Computed values

formula, symmetry, system, theory, remark, result, experiment
IrRu, Pmma, -, r²SCAN, -, mass density 17.50 g/cc; nearest-neighbor distance averaged over all atoms 2.672 Å; mean Ru–neighbor distance (12 nearest neighbors) 2.699 Å; mean Ir–neighbor distance (12 nearest neighbors) 2.701 Å, -
Mg₂Pb₂SeTe₃, "P-4m2, No. 115", -, HSE, -, mass density 4.973 g/cc; nearest-neighbor distance averaged over all atoms 2.870 Å; cell parameter a 4.724 Å; length of lattice vector c 13.84 Å; average distance from the Pb site to its 4 nearest neighbors 3.049 Å, -
ScHf₄Ti, "Amm2, No. 38", -, r²SCAN, -, mass density 10.29 g/cc; nearest-neighbor distance averaged over all atoms 3.068 Å; cell parameter a 4.967 Å; b-axis length 9.524 Å; length of lattice vector c 5.502 Å; mean Ti–neighbor distance (12 nearest neighbors) 3.118 Å, -
WRu, "P-1, No. 2", -, r²SCAN, -, mass density 16.07 g/cc; nearest-neighbor distance averaged over all atoms 2.649 Å; cell parameter a 2.757 Å; b-axis length 4.770 Å; length of lattice vector c 5.247 Å; average distance from the Ru site to its 12 nearest neighbors 2.743 Å, -
magnesium antimonate, "C2/m, No. 12", -, r²SCAN, -, mass density 5.443 g/cc; nearest-neighbor distance averaged over all atoms 1.933 Å; cell parameter a 9.933 Å; b-axis length 3.817 Å; length of lattice vector c 6.627 Å; conventional-cell β 117.9 °, "MgSb2O6 (bystromite, P42/mnm): density = 5.7 g/cm³ (natural mineral)"
Sr₂NiCuSb₂, "P-6m2, No. 187", -, r²SCAN, -, mass density 5.816 g/cc; nearest-neighbor distance averaged over all atoms 2.831 Å; cell parameter a 4.404 Å; length of lattice vector c 9.197 Å; average distance from the Sb site to its 3 nearest neighbors 2.543 Å, -
magnesium peroxide, "Pa-3, No. 205", -1.5% biaxial strain in the (001) plane, HSE, -, mass density 3.382 g/cc; nearest-neighbor distance averaged over all atoms 1.655 Å; shortest O–neighbor distance in the first coordination shell 1.456 Å; maximum distance from O to its first-shell neighbors 1.456 Å; ε⊥ (normal to the (001) plane) 0.933 %, unstrained MgO2 (Pa-3): density = 3.3 g/cm³
K₃Ag₃Bi₂, "R-3m, No. 166", -, r²SCAN, -, mass density 5.553 g/cc; nearest-neighbor distance averaged over all atoms 3.147 Å; cell parameter a 6.196 Å; length of lattice vector c 23.18 Å; average distance from the Bi site to its 3 nearest neighbors 2.810 Å, -
ZnPbP₂, "I-42d, No. 122", -, r²SCAN, -, mass density 5.825 g/cc; nearest-neighbor distance averaged over all atoms 2.439 Å; cell parameter a 5.737 Å; length of lattice vector c 11.59 Å; average distance from the Pb site to its 4 nearest neighbors 2.618 Å, -
Ba₂Pb₂P₂O, "I4/mmm, No. 139", -, r²SCAN, -, mass density 6.451 g/cc; nearest-neighbor distance averaged over all atoms 2.767 Å; cell parameter a 4.898 Å; length of lattice vector c 16.46 Å; average distance from the Pb site to its 2 nearest neighbors 2.449 Å, -
LiLaCoAl₂, "P4/mmm, No. 123", -, r²SCAN, -, mass density 4.460 g/cc; nearest-neighbor distance averaged over all atoms 2.467 Å; cell parameter a 4.520 Å; length of lattice vector c 4.715 Å; average distance from the Li site to its 2 nearest neighbors 2.358 Å, -
Pt₅IrGe₂Si, "Amm2, No. 38", -, GGA-PBEsol, -, mass density 16.48 g/cc; nearest-neighbor distance averaged over all atoms 2.447 Å; cell parameter a 3.705 Å; b-axis length 10.39 Å; length of lattice vector c 7.022 Å; average distance from the Ir site to its 11 nearest neighbors 2.762 Å, -
Nb₂Al₃, "P4/m, No. 83", -, r²SCAN, -, mass density 5.415 g/cc; nearest-neighbor distance averaged over all atoms 2.703 Å; cell parameter a 6.344 Å; length of lattice vector c 4.065 Å; average distance from the Nb site to its 12 nearest neighbors 2.860 Å, -
Cs₂Rb₆TeSe₃, "Fmm2, No. 42", -, HSE, -, mass density 3.326 g/cc; nearest-neighbor distance averaged over all atoms 3.556 Å; cell parameter a 11.73 Å; b-axis length 11.74 Å; length of lattice vector c 16.58 Å; mean Te–neighbor distance (8 nearest neighbors) 3.683 Å, -
Ge5C3, R3m, -, r²SCAN, -, mass density 5.423 g/cc; nearest-neighbor distance averaged over all atoms 1.968 Å; cell parameter a 3.186 Å; length of lattice vector c 41.72 Å; average distance from the C site to its 4 nearest neighbors 1.968 Å, -
ordered In₀.₆₂₅Al₀.₃₇₅N, "Cm, No. 8", -, HSE, -, mass density 5.957 g/cc; nearest-neighbor distance averaged over all atoms 1.984 Å; cell parameter a 22.01 Å; b-axis length 3.344 Å; length of lattice vector c 5.833 Å; conventional-cell β 95.06 °, -
InAl₄NAs₄, "R3m, No. 160", -, r²SCAN, -, mass density 4.194 g/cc; nearest-neighbor distance averaged over all atoms 2.312 Å; cell parameter a 3.910 Å; length of lattice vector c 48.14 Å; average distance from the N site to its 4 nearest neighbors 2.197 Å, -
Sc₆In₂CN, "Fm-3m, No. 225", -, GGA-PBEsol, -, mass density 4.927 g/cc; nearest-neighbor distance averaged over all atoms 2.409 Å; cell parameter a 8.914 Å; mean N–neighbor distance (6 nearest neighbors) 2.221 Å; mean C–neighbor distance (6 nearest neighbors) 2.236 Å, -
CaYCdAg, "F-43m, No. 216", -, r²SCAN, -, mass density 5.715 g/cc; nearest-neighbor distance averaged over all atoms 3.206 Å; cell parameter a 7.404 Å; average distance from the Cd site to its 8 nearest neighbors 3.206 Å, -
Ga₂Te₂S, "Cc, No. 9", -, r²SCAN, -, mass density 4.670 g/cc; nearest-neighbor distance averaged over all atoms 2.435 Å; cell parameter a 10.69 Å; b-axis length 10.29 Å; length of lattice vector c 7.293 Å; conventional-cell β 130.8 °, -
In₃AlSbAs₃, "Pm, No. 6", -, HSE, -, mass density 5.232 g/cc; nearest-neighbor distance averaged over all atoms 2.584 Å; cell parameter a 6.100 Å; b-axis length 4.312 Å; length of lattice vector c 8.662 Å; conventional-cell β 90.19 °, -
ordered InI₀.₅Cl₀.₅, "C2/m, No. 12", -, GGA-PBEsol, -, mass density 4.395 g/cc; nearest-neighbor distance averaged over all atoms 2.741 Å; cell parameter a 10.21 Å; b-axis length 5.392 Å; length of lattice vector c 11.51 Å; conventional-cell β 110.8 °, -
Pb₂FeNbO₆, "Fm-3m, No. 225", -, HSE, not the ground state, mass density 8.614 g/cc; mean Pb–neighbor distance (12 nearest neighbors) 2.822 Å, "PbNb0.5Fe0.5O3 (alloy, rhombohedral perovskite, R3m): density = 8.47 g/cm³ (ceramic, 298 K, X-ray density, X-ray diffraction)"
Sc₂SnTe, "C2/m, No. 12", -, r²SCAN, -, mass density 5.409 g/cc; nearest-neighbor distance averaged over all atoms 2.928 Å; mean Sn–neighbor distance (6 nearest neighbors) 2.899 Å, -